DFT results

As2LaTi in R-3m, #166 was studied in PBEsol, where its lowest optical phonon at the zone centre (negative if imaginary) equals 128.6 cm⁻¹, its resistivity from phonons at 300 K (in the basal plane) equals 37.57 μΩ cm, its resistivity from phonons at 300 K (along c) equals 28.19 μΩ cm, its electron-phonon coupling constant λ equals 0.334 and its electrons' mean free path at 300 K equals 4.995 nm. RbMgP in P4/nmm was studied in PET-OMat-S (machine-learned potential), where its lowest optical phonon at the zone centre (negative if imaginary) equals 70.25 cm⁻¹, its mean lattice thermal conductivity at 300 K equals 2.782 W/(m K), its lattice thermal conductivity across the c axis at 300 K equals 3.700 W/(m K), its lattice thermal conductivity along the c axis at 300 K equals 0.947 W/(m K) and its mean lattice thermal conductivity at 300 K with a single isotope of each element equals 2.815 W/(m K). Ag3NbS2SeTe in Cm, #8 (-2% isotropic strain within the (001) plane) was studied in PBEsol, where its volume equals 27 Å³/atom. MoRu6Ti in P4/mmm, #123 was studied in PBEsol+DMFT, where its calculated band gap equals 0.0 eV. Within GW (G₀W₀@r2SCAN), AgAlHg2Te4 in I-42m, #121 (P = 6 GPa) is found to have a calculated band gap of 1.4 eV. Within HSE06, Sn2CSi in P-6m2 (remark: without LO-TO splitting) is found to have a highest zone-center phonon of 584 cm-1. Within LDA, Br2IIn in P-1, #2 (P = 2 GPa) (remark: without LO-TO splitting) is found to have a highest zone-center phonon of 246 cm-1. BiCa2O6Sb in R3, #146 was studied in r²SCAN, where its calculated band gap equals 3.0 eV. 1T-TiTe2 in P-3m1 was studied in HSE06+D3(BJ), where its lowest optical phonon at the zone centre (negative if imaginary) equals 112.5 cm⁻¹. Within LDA, AlB2-type B2V (-1.5% strain applied along the [0001] axis) is found to have a density of states within about 0.2 eV of the Fermi level of 0.374 states/eV per atom, a mean Fermi velocity of 5.231 10⁵ m/s, an energy relative to the unstrained cell of 2.578 meV/atom and a uniaxial stress, positive in tension of -7.453 GPa. Within r²SCAN, YAlCO in P63mc (remark: without LO-TO splitting) is found to have a highest zone-center phonon of 797 cm-1. Within r²SCAN, Mg2CdZnO4 in P-4m2 is found to have a hole mass (harmonic mean over directions) of 0.864 m_e. Within RPA@r2SCAN, InNiRhSc in F-43m, #216 is found to have a formation energy of -0.6 eV/atom. InLaN4Sc2 in I4/mmm, #139 was studied in r²SCAN, where its formation energy equals -1.3 eV/atom. Within PBEsol, LaCuAl2Ga in I4mm (+3% biaxial strain in the (001) plane) is found to have a density of states within about 0.2 eV of the Fermi level of 0.312 states/eV per atom, an energy relative to the unstrained cell of 13.12 meV/atom and a mean in-plane stress, positive in tension of 3.684 GPa. Within r2SCAN+D3(BJ), As2SSe2 in R-3m, #166 (+1.5% isotropic strain within the (0001) plane) is found to have a lattice constant a of 3.765 Å, a lattice constant c of 27.34 Å, a density of 5.044 g/cm³, a mean distance to the nearest neighbour of 2.634 Å, a shortest distance from Se to its first shell of neighbours of 2.615 Å and a longest distance from Se to its first shell of neighbours of 2.615 Å. In3N2As in P3m1 was studied in PET-OMAD-S (machine-learned potential), where its volume equals 19 Å³/atom. Within PBEsol, CaPbZn in P6_3mc, #186 (P = 0.5 GPa) is found to have a lowest optical phonon at the zone centre (negative if imaginary) of 68.11 cm⁻¹. Within PBEsol+SOC, CoCu2Se4Si in I-42m, #121 (remark: not the ground state) is found to have a magnetic moment of 0.4 μB/atom. Ba3Sr3P3ICl2 in Cm (-3.6% biaxial strain in the (001) plane) was studied in LDA, where its calculated band gap equals 1.1 eV. CrCo2Zn in Fm-3m was studied in PET-OMat-S (machine-learned potential), where its elastic constant C44 equals 104.4 GPa and its Poisson's ratio (Hill average) equals 0.350. BiCa2O6Sc in R-3, #148 was studied in optPBE-vdW, where its lowest optical phonon at the zone centre (negative if imaginary) equals 59.96 cm⁻¹. Within PET-MAD-S 1.6+D3(BJ) (machine-learned potential), Ag2ZrCl6 in R-3 is found to have a lowest optical phonon at the zone centre (negative if imaginary) of 37.36 cm⁻¹. Within PET-OMat-S+D3(BJ) (machine-learned potential), Ga3AlPAs3 in P3m1 (+2% biaxial strain in the (0001) plane, other dimensions held) is found to have an energy relative to the unstrained cell of 9.542 meV/atom and a mean in-plane stress, positive in tension of 3.291 GPa. Cl6K2PbSn in R3, #146 was studied in PBEsol, where its electron effective mass equals 0.73 m_e. Ag2B2SeTe3 in C2, #5 (+1.5% isotropic strain within the (001) plane) was studied in PET-OMat-S (machine-learned potential), where its energy relative to the unstrained cell equals 2.423 meV/atom and its mean in-plane stress, positive in tension equals 1.037 GPa. ordered W0.8Mo0.2 in Fmmm, #69 was studied in BLYP, where its density of states within about 0.2 eV of the Fermi level equals 0.536 states/eV per atom. Al4As3In2P3 in P3m1, #156 (+1% isotropic strain within the (0001) plane) was studied in r²SCAN, where its calculated band gap equals 1.1 eV. Within HSE06, ZrSiGe2O8 in Immm (at 5 GPa) is found to have a volume of 10 Å³/atom. Within mBEEF, Cd2GeSiSr2 in P4mm, #99 is found to have a formation energy of -0.4 eV/atom. TaNb3PN3 in Cm was studied in r²SCAN, where its formation energy equals -1.1 eV/atom. Within PBEsol+DMFT, LiPPd in F-43m, #216 is found to have a largest lasting moment of a d shell in the paramagnet of 0.029 μB, a largest instantaneous moment of a d shell of 0.819 μB and a mass enhancement of the quasiparticles of 1.035.